Calculated properties

## triclinic Ca₂ScTaO₆ (110) (P1̄)
r2SCAN meta-GGA results
surface energy: 1.4 J/m²

## orthorhombic Sr₅As₄ (112) (Cmce)
r2SCAN+rVV10 results
surface energy: 0.8 J/m²

## cubic LuYNiRh (211) (F4̄3m), no spin
r2SCAN meta-GGA results
surface energy: 1.5 J/m²

## InAlO3 (P63/mmc), (21-30) surface
r2SCAN meta-GGA results
surface energy: 1.4 J/m²

## rhombohedral TiWC₂ (101̄4) (R3̄m)
r2SCAN meta-GGA results
surface energy: 2.5 J/m²

## BaPbLa2Ga2O8 (P-1), (001) surface
r2SCAN meta-GGA results
surface energy: 0.9 J/m²

## trigonal Ti₂NbCdB₄ (0001) (P3m1)
r2SCAN meta-GGA results
surface energy: 1.4 J/m²

## orthorhombic GdYAl₂O₆ (010) (Pmn2₁)
r2SCAN meta-GGA results
surface energy: 1.7 J/m²